Simulation summary

r²SCAN gives Sr6PdZn [P-31c] a closest Sr–Pd contact distance of 3.04 angstrom and a closest Sr–Zn contact distance of 3.19 angstrom.
r2SCAN+rVV10 predicts that Sr6As2PSe [P21/c] has a closest Sr–P contact distance of 2.92 angstrom, a closest Sr–Se contact distance of 3.02 angstrom and a closest Sr–As contact distance of 3.16 angstrom.
r²SCAN gives Mg5Rh6Sb [Immm] a closest Rh–Sb contact distance of 2.65 angstrom and a closest Mg–Rh contact distance of 2.67 angstrom.
r²SCAN predicts that CuGeSiTi [P4/nmm] has a closest Cu–Ge contact distance of 2.46 angstrom, a shortest Si–Si bond length of 2.55 angstrom and a closest Ti–Ge contact distance of 2.65 angstrom.
r2SCAN+rVV10 gives AgAuAl2Te4 [I-42m] a closest Al–Te contact distance of 2.65 angstrom, a closest Au–Te contact distance of 2.72 angstrom and a closest Ag–Te contact distance of 2.75 angstrom.
r2SCAN+U predicts that O$_{3}$PuRb$_{2}$ [C2/m] has a closest Pu–O contact distance of 2.28 angstrom and a closest Rb–O contact distance of 2.71 angstrom.
r2SCAN+U+rVV10 predicts that FNiO$_{2}$ [P$\bar{1}$] has a shortest O–O bond length of 1.19 angstrom, a closest Ni–F contact distance of 1.84 angstrom and a closest Ni–O contact distance of 1.86 angstrom.
r²SCAN gives Ca$_{2}$O$_{5}$Pu [C2/c] a closest Pu–O contact distance of 1.98 angstrom and a closest Ca–O contact distance of 2.27 angstrom.
r2SCAN+rVV10 predicts that As$_{4}$Ba$_{2}$Na$_{4}$Sr [Immm] has a shortest As–As bond length of 2.52 angstrom, a closest Na–As contact distance of 2.92 angstrom, a closest Sr–As contact distance of 3.25 angstrom and a closest Na–Ba contact distance of 3.41 angstrom.
r²SCAN predicts that AuB$_{2}$Ti$_{2}$ [Cmmm] has a shortest B–B bond length of 1.76 angstrom, a closest Ti–B contact distance of 2.33 angstrom and a closest Au–B contact distance of 2.40 angstrom.
r²SCAN predicts that Ga$_{6}$Hf$_{3}$V$_{2}$ [Pmmn] has a closest V–Ga contact distance of 2.57 angstrom, a shortest Ga–Ga bond length of 2.59 angstrom and a closest Hf–Ga contact distance of 2.75 angstrom.
r²SCAN gives Al$_{4}$NbPd$_{5}$ [P4/mmm] a closest Pd–Al contact distance of 2.59 angstrom and a closest Nb–Pd contact distance of 2.89 angstrom.
r²SCAN gives Nb$_{4}$Pd [C2/m] a shortest Nb–Nb bond length of 2.72 angstrom and a shortest Pd–Pd bond length of 2.76 angstrom.
r²SCAN gives Ga$_{4}$Ge$_{2}$Y$_{3}$ [C2/m] a shortest Ga–Ga bond length of 2.42 angstrom, a closest Ga–Ge contact distance of 2.45 angstrom and a closest Y–Ga contact distance of 2.98 angstrom.
r²SCAN gives FeP4 [C2/c] a shortest P–P bond length of 2.16 angstrom and a closest Fe–P contact distance of 2.18 angstrom.
r²SCAN gives CCa$_{2}$IrZn [P4/mmm] a closest Ir–C contact distance of 1.92 angstrom, a closest Ca–C contact distance of 2.54 angstrom and a closest Ca–Zn contact distance of 3.19 angstrom.
r²SCAN predicts that LiNb$_{3}$O$_{10}$Sr$_{2}$ [C2] has a closest Nb–O contact distance of 1.76 angstrom, a closest Li–O contact distance of 2.12 angstrom and a closest Sr–O contact distance of 2.60 angstrom.
r2SCAN+rVV10 predicts that Cl$_{5}$La$_{4}$Mn [C2/m] has a closest La–Mn contact distance of 2.45 angstrom and a closest La–Cl contact distance of 2.90 angstrom.
r²SCAN predicts that sodium calcium phosphate (NaCaPO$_{4}$) [Cmcm] has a closest P–O contact distance of 1.53 angstrom, a closest Ca–O contact distance of 2.30 angstrom and a closest Na–O contact distance of 2.35 angstrom.
r²SCAN predicts that CuMg$_{3}$Y$_{3}$Zn$_{2}$ [P$\bar{6}$2m] has a closest Mg–Cu contact distance of 2.74 angstrom, a closest Mg–Zn contact distance of 2.91 angstrom and a closest Y–Cu contact distance of 3.06 angstrom.
r2SCAN+rVV10 gives CuITe$_{2}$ [P2$_{1}$/c] a closest Cu–Te contact distance of 2.54 angstrom and a closest Cu–I contact distance of 2.61 angstrom.
r2SCAN+rVV10 gives RbCdPuSe3 [Cmcm] a closest Cd–Se contact distance of 2.60 angstrom, a closest Pu–Se contact distance of 2.95 angstrom and a closest Rb–Se contact distance of 3.43 angstrom.
r²SCAN gives YZrCu3 [Cmcm] a shortest Cu–Cu bond length of 2.41 angstrom, a closest Zr–Cu contact distance of 2.75 angstrom and a closest Y–Cu contact distance of 2.95 angstrom.
r2SCAN+rVV10 predicts that Ba2InO [Cmcm] has a closest Ba–O contact distance of 2.63 angstrom and a shortest In–In bond length of 3.19 angstrom.